{"formula": "Pt2S3Te", "sg": "P3m1", "xc": "rVV10", "density of states within about 0.4 eV of the Fermi level [states/eV per atom]": 0.243}
{"formula": "monoclinic PtNi₃Si₄", "sg": "Pm, monoclinic", "case": "silver dopant on a nickel site (site 2 of 3), 1 in 12", "xc": "optB88-vdW", "density of states within about 0.4 eV of the Fermi level [states/eV per atom]": 0.307}
{"formula": "D022 titanium trialuminide", "case": "hafnium dopant on a titanium site, 1 in 9", "xc": "DFT (PBEsol)", "density of states within about 0.4 eV of the Fermi level [states/eV per atom]": 0.430}
{"formula": "trigonal AlMoGe", "sg": "P3₂12, trigonal", "xc": "DFT (PBE)", "density of states within about 0.4 eV of the Fermi level [states/eV per atom]": 0.485}